Relaxed structures from a DFT study of the reaction Ti(N(CH3)2)2Cl2* → Ti(N(CH3)2)2Cl* + Cl* on Si-terminated C54-TiSi2(111) precovered with 13.9 H per nm²

They can include metastable forms and reference structures, such as a clean host or a free molecule. Learned potentials proposed many of the starting structures, and made any amorphous part.

A slab (H19Si48Ti24), relaxed in rev-vdW-DF2 with the first 30 atoms held:
91
Lattice="11.8869 0 0 -3.2621 11.4608 0 0 0 27.5" pbc="T T F"
Si 0.07 2.651 6
Si 6.014 2.651 6
Si 2.945 6.471 6
Si 8.889 6.471 6
Si -0.123 10.292 6
Si 5.82 10.292 6
Si 3.042 1.896 6.934
Si 8.986 1.896 6.934
Si -0.026 5.716 6.934
Si 5.917 5.716 6.934
Si 2.849 9.536 6.934
Si 8.792 9.536 6.934
Ti 5.072 0.384 7.256
Ti 11.016 0.384 7.256
Ti 2.004 4.204 7.256
Ti 7.947 4.204 7.256
Ti -1.065 8.024 7.256
Ti 4.879 8.024 7.256
Ti -0.968 3.448 8.19
Ti 4.975 3.448 8.19
Ti 1.907 7.269 8.19
Ti 7.85 7.269 8.19
Ti -1.162 11.089 8.19
Ti 4.782 11.089 8.19
Si 1.062 1.936 8.512
Si 7.005 1.936 8.512
Si 3.937 5.757 8.512
Si 9.88 5.757 8.512
Si 0.868 9.577 8.512
Si 6.812 9.577 8.512
Si 4.037 1.202 9.441
Si 9.96 1.196 9.436
Si 0.946 5.024 9.419
Si -2.091 8.822 9.44
Si 3.832 8.824 9.427
Si 6.869 5.013 9.467
Si 2.908 3.443 9.705
Si 8.854 3.458 9.71
Si -0.11 7.256 9.748
Si 5.799 7.268 9.718
Si 2.72 11.068 9.701
Si 8.663 11.059 9.692
Si -0.047 2.623 10.64
Si 5.922 2.716 10.711
Si 2.848 6.508 10.676
Si 8.866 6.531 10.705
Si -0.163 10.336 10.696
Si 5.757 10.339 10.696
Ti 1.961 1.109 10.952
Ti 7.893 1.129 10.969
Ti -1.028 4.954 11.042
Ti 1.812 8.804 10.956
Ti 7.746 8.801 10.956
Ti 4.833 4.989 11.117
Ti 4.977 0.397 11.939
Ti 10.936 0.381 11.933
Ti 1.776 4.176 11.903
Ti 4.777 8.035 11.938
Si 9.757 2.63 12.025
Si 3.785 2.662 12.023
Ti 7.868 4.232 11.959
Si 6.817 6.582 12.015
Ti -1.088 8.009 11.97
Si -2.238 10.294 11.991
Si 3.691 10.331 12.014
Si 0.99 6.593 12.281
H -0.003 4.442 12.456
H 4.985 5.007 12.98
Si 7.042 1.877 13.243
Si 0.95 9.496 13.244
Si 6.865 9.493 13.234
Si 1.168 1.774 13.255
Si 3.53 5.663 13.275
Si 9.965 5.712 13.28
H -0.404 1.496 13.5
H 5.477 1.549 13.481
H 6.881 3.439 13.502
H 8.404 5.353 13.505
H 3.824 7.223 13.471
H 9.735 7.279 13.49
H -0.603 9.15 13.507
H 5.302 9.163 13.479
H 0.749 11.068 13.482
H 6.678 11.064 13.479
H 1.127 3.337 13.578
H 1.75 1.313 14.555
H 7.607 1.445 14.562
H -1.379 5.309 14.617
H 1.536 9.104 14.566
H 7.425 9.081 14.562
H 3.61 5.306 14.736
